crystal, symmetry, functional, unscreened plasma energy of free electrons [eV], least unscreened plasma energy over polarisations [eV], lowest plasmon [eV], sunlight absorbed by an opaque piece [%], daylight through a 10 nm film [%], width of hyperbolic range [eV]
monoclinic Ba3Pd2Ge4 (barium palladium germanide), C2/m, DFT-r2SCAN, 3.04, 0.90, 11.07, 53, 43, 0.10